Formula  Symmetry  Case  Functional  Remark  Result
CaAuAs  P6_3mc  (11-20) facet, 6.6 Å thick layer  HSE06  doubtful: it includes the strain energy of another functional's geometry  surface energy γ 0.60 J m⁻²
Sc4Mo4Cr15Co  R3m  -  PBEsol  -  density of states within about 0.4 eV of the Fermi energy 0.952 states/eV per atom
Au6In2Sn  C2/m  (010) facet, 8.0 Å thick layer  r²SCAN  doubtful  density of states within about 0.2 eV of the Fermi energy 0.307 states/eV per atom
NbMo3Se4Te4  P3m1  In atom occupying a Mo lattice site (next to 6 Se), 1/9 substitution  rVV10  -  density of states within about 0.4 eV of the Fermi energy 0.546 states/eV per atom
NaCaTa2N4  P2/m  -  PET-MAD-S 1.6 (machine-learned potential)  -  average volume per atom 11.9 Å^3/atom
CuVO3  Im-3  -  r²SCAN  doubtful: the average over energy may be far from the value at the Fermi level itself, and can even change the other way  density of states within about 0.4 eV of the Fermi energy 0.505 states/eV per atom
TlInTiF6  Cm  (010) facet, 9.1 Å thick layer  HISS  -  calculated smallest direct gap 4.021 eV
Ir4Bi3AsS4  R3  -  HSE06  -  average volume per atom 18.6 Å^3/atom
Cu2STe  P4mm  sheet, 4 layers  r2SCAN+D3(BJ)  -  average nearest-neighbor distance 2.358 Å; vertical distance between the top and bottom atoms 20.01 Å; mean interlayer d-spacing 5.611 Å
SrPd3Si  P4/nmm  neutral Pd vacancy defect (9-fold site), supercell size: 40 atoms  r²SCAN  -  density of states within about 0.4 eV of the Fermi energy 0.399 states/eV per atom
ordered CuCNSe0.25S0.75  R3m  -  r²SCAN  -  electron effective mass 2.18 mₑ
Ta4GaTe2Se2S4  Imm2  -  HSE06  -  average volume per atom 22.8 Å^3/atom